Compound  Space group  System  Theory  Mean outward shift of the defect site's first shell of neighbours [Å]  Largest shift of a host atom [Å]
SnPtSSe3  P3m1  neutral Sn-on-Pt antisite, 24-atom cell  PBE+D3(BJ)  0.166  0.172
hexagonal Li1 Mg7  P6̄m2, no. 187  neutral V_{Mg} defect (site 2 of 3), +0.5% biaxial strain in the (0001) plane, 48-atom supercell  GGA-PBEsol  -0.031  0.058
tetragonal As1 Na6 P1 Se8  P4̄, no. 81  neutral V_{Na} defect (site 3 of 4), calculated in a cell of 32 atoms  GGA-PBEsol  -0.013  0.464
cubic K2 Nb1 O6 Ta1  Fm3̄m, no. 225  neutral V_{K} defect, calculated in a cell of 30 atoms  GGA-PBEsol  0.020  0.041
trigonal Nb2 S2 Se1 Te1  P3m1, no. 156  neutral V_{S} defect (site 1 of 2), calculated in a cell of 24 atoms  PBE+D3(BJ)  0.159  0.478
rhombohedral Al3 O6 Sc1  R3, no. 146  neutral V_{Al} defect (site 1 of 3), calculated in a cell of 40 atoms  GGA-PBEsol  0.196  0.257
PbFCl-type BaHCl  -  neutral V_{Cl} defect, calculated in a cell of 24 atoms  GGA-PBEsol  -0.006  0.024
trigonal Ge1 Si1  P3m1, no. 156  neutral V_{Si} defect, calculated in a cell of 36 atoms  GGA-PBE  -0.164  0.257
monoclinic Al1 As4 Ga4 P1  Cm, no. 8  neutral V_{Ga} defect (site 1 of 4), calculated in a cell of 30 atoms  GGA-PBEsol  -0.296  0.318
CdMnS2  R3m  neutral Mn vacancy, 28-atom cell  GGA-PBEsol  0.148  0.256
monoclinic Hf1 S2 Te2 Zr1  Pm, no. 6  neutral V_{Hf} defect (site 2 of 2), calculated in a cell of 24 atoms  PBE+D3(BJ)  -0.061  0.399
rhombohedral Br1 Cl3 K4  R3̄m, no. 166  neutral V_{Cl} defect (site 2 of 2), in-plane biaxial strain of +1%, (0001) orientation (pseudocubic {111}), 32-atom simulation cell  GGA-PBEsol  0.040  0.040